KTh2Te6 (#38) by r2SCAN+rVV10 → net spin moment 0.0 μB/atom
CuVMoO6 (#8) by r2SCAN+rVV10 → net spin moment 0.0 μB/atom